Calculated properties

Q: What does optB88-vdW//rev-vdW-DF2 give for the reaction Ti(CH3)Cp2* → TiCp2* + CH3* on Si/Ti-terminated C54-TiSi2(131) (axes a < b < c) (remark: the same calculation in rev-vdW-DF2 missed its lab check; an adsorbate's ring lies on the surface, and has nearly left its metal)?
A: The reaction barrier measured from the adsorbed reactant is 0.61 eV.

Q: What does r²SCAN give for Fd-3m diamond containing 2.8×10²¹ cm⁻³ of substitutional Bi (1.56% of all C sites) (periodic array of neutral dopants, at the undoped r2SCAN lattice)?
A: The direction-averaged linear strain of the lattice at zero stress is 1.949 % and the dopant lattice expansion coefficient β = (Δa/a)/N is 7.03 Å3.

Task: estimate the HSE06 + one-dimensional multiphonon theory result for a pair made of a substitutional boron impurity and a substitutional gallium impurity (BSi–GaSi) in diamond cubic Si in #227 (net spin 0 μB at charge 0 and 1 μB at charge -1) (remark: the spin is unsure; from an extrapolated curve; near or past the s-wave limit, so it only shows fast capture; such values missed their lab check badly, and real capture can be far faster).
Answer: hole capture cross-section σp at 300 K via direct multiphonon emission, defect charge q = -1 before capture 1.5e-12 cm², hole capture cross-section σp at 150 K via direct multiphonon emission, defect charge q = -1 before capture 3.6e-12 cm², hole capture cross-section σp at 450 K via direct multiphonon emission, defect charge q = -1 before capture 8.6e-13 cm², hole capture coefficient Cp at 300 K by direct multiphonon capture, initial charge state -1 2.3e-05 cm³/s and Ea of the hole-capture cross-section σp(T) around 300 K (initial charge state q = -1) -0.03 eV

Q: What does DD-r2SCAN give for a pair made of a beryllium atom occupying an aluminum lattice site and an yttrium atom occupying an aluminum lattice site (BeAl–YAl) in wurtzite AlN (in its lowest form at each charge) (remark: not checked against measurements)?
A: The defect relaxation volume for q = 0 is 7.2 Å3, the rate of change of formation energy with (001) in-plane biaxial tensile strain at charge 0 is -174 meV/%, the minimum ∂E_form/∂ε over orientations, uniaxial tension along [100] with lateral relaxation, charge state 0 is -89 meV/% and the highest slope of formation energy vs. tensile strain among defect orientations, uniaxial stress along [100], charge 0 is -38 meV/%.

Task: estimate the r2SCAN on HSE06 geometries result for a pair made of a fluorine atom occupying an oxygen lattice site and an indium atom occupying a hafnium lattice site (FO–InHf) in m-HfO2 (charge -1, spin 1/2, on the O site with 3 Hf at a mean 2.08 Å, about C1 symmetry, nucleus: In with 6 O at 2.16 to 2.41 Å and 1 F at 2.28 Å, part of the defect and with the most spin) (remark: this charge is never the stable one; the sign means little, as η is near 1).
Answer: ¹¹⁵In nuclear quadrupole coupling constant -95.9 MHz

Q: What does PBEsol give for Sr/Zr co-substituted wurtzite AlN with cation-site fractions of 8.33% Sr and 8.33% Zr (stress-free, one quasi-random Al40Sr4Zr4N48 cell, uniform polarization reversal through the layered hexagonal structure) (remark: not checked against measurements)?
A: The switching barrier Eb is 216.3 meV per formula unit, the end-point energy difference of the switching path (final minus initial) at fixed dopant arrangement is 23.6 meV per formula unit and the c-axis spontaneous polarization, half the polarization change on switching is 122.1 μC/cm2.

Q: What does HISS give for substitutional hydrogen on an oxygen site, H_O, in amorphous aluminum tin zinc oxide (Al:Sn:Zn = 1:2:4) (6 sampled sites that can trap electrons, Fermi level at the conduction band minimum) (remark: a learned potential made the glass; not checked against measurements)?
A: The sites stable in the +1 charge state, as a share of all sites is 67 % and the sites stable in the -1 charge state, as a share of all sites is 33 %.

Q: What does r2SCAN+rVV10 give for Zn substituting for Al at the coincidence interface of Al-terminated θ-CuAl2(001) with two sheets of graphene (one solute atom per 1.08 nm², matched at 3:20 surface cells, rotated by 15°, graphene strained by 3.5% and -0.4%) (remark: not checked against measurements; an idealized interface, with no sites tried inside the graphene)?
A: The E_seg,FS (substitutional site in bulk CuAl2, solute on the CuAl2 fracture surface, negative if favourable) is -0.21 eV.

Q: What does rev-vdW-DF2 give for a bilayer of GaSe-type GaInS2 (S-In-Ga-S from the bottom) on ZrS2 in AbC AccA stacking (sites lettered from the bottom, anions in capitals, strained to a common lattice) (remark: not checked against measurements)?
A: The van der Waals gap (distance between facing atomic planes) is 2.966 Å, the electrostatic potential difference (vacuum above minus vacuum below) is 371.1 mV, the in-plane rigid-layer mode frequency is 17.2 cm^-1 and the rigid-layer breathing mode frequency is 35.4 cm^-1.

Q: What does r²SCAN give for strontium-doped Hf0.5Zr0.5O2 in the polar Pca2_1 phase, Sr on 3.12% of cation sites with compensating V_O on 1.56% of O sites ((001) film at -2% biaxial strain, one quasi-random Zr16Hf15SrO63 cell, uniform polarization reversal with the polar and spacer layers swapping roles) (remark: the same calculation in r2SCAN+rVV10 missed its lab check; real films switch at far lower fields)?
A: The intrinsic switching field from the maximum slope of the energy path, forward is 11.9 MV/cm and the backward-switching intrinsic Ec, from the steepest gradient of the energy–polarization path is 10.5 MV/cm.

Task: estimate the HSE06 result for chromium diffusing interstitially in cubic InP in #216 (path: the lowest for long-range travel, charge +1) (remark: the same calculation in r2SCAN missed its lab check).
Answer: isotropic activation elastic dipole (saddle minus orientationally averaged initial state, expansion positive) -0.30 eV

Task: estimate the HSE06 (partly with r2SCAN force constants) + T-matrix result for an arsenic atom occupying a boron lattice site (AsB) in zinc-blende BP in #216 (charge +1, 1 unpaired electron) (remark: not checked against measurements; leaves out scattering by the defect's spin or reorientation; from a small supercell, whose images affect the defect strongly).
Answer: lowest resonant phonon-scattering frequency, sharp or broad, from the scattering phase shifts 4.1 THz

Q: What does r²SCAN give for a phosphorus atom occupying an oxygen lattice site (PO) in zincite (ZnO) (net spin 0 μB at charge +7 and 1 μB at charge +6) (remark: it has rearranged away from the named sites; the same atoms are lower as another defect; an unsure charge correction; one vibration describes it poorly; one charge would lose its carrier to a band; from an extrapolated curve; such barriers missed their lab check, and real ones can be far lower)?
A: The electron capture barrier Eb (classical, CCD, initial charge state q = +7) is 0.43 eV, the non-radiative electron-capture barrier by Marcus theory, starting from charge state +7 is 0.15 eV, the classical activation energy for hole capture at charge +6, from the CC diagram is 0.71 eV and the hole capture barrier from Marcus theory (initial charge state +6) is 0.66 eV.

Task: estimate the ωB97M-V//ωB97X-D3(BJ) result for the gas-phase dissociation ScCp2(SiH3)⁻ → ScCp(SiH3)⁻ + Cp (remark: not checked against measurements; a ground state's spin is unsure).
Answer: E_diss at 0 K 4.58 eV

Task: estimate the optB88-vdW//rev-vdW-DF2 result for the reaction Rh(C2H4)(Cp)* → Rh(C2H4)* + (Cp)* on Rh(100) (remark: this method puts whole depositions too far uphill; a bond is so stretched that an adsorbate may be little more than its pieces; a pose with a barely broken bond is lower).
Answer: reaction energy for separately adsorbed reactants and products -0.39 eV

Task: estimate the r2SCAN on r2SCAN+rVV10 geometries result for a P atom (bonded to 3 O and C) of intact adsorbed BuPO3H2 on uncovered (111) face of copper (coverage 0.67 per nm²).
Answer: Bader charge on P in the ground state 3.46 e, Bader charge of P with the core hole (hole charge included) 2.73 e and ΔN_Bader of the adsorbate (core-hole state minus ground state, overestimates charge transfer) 0.35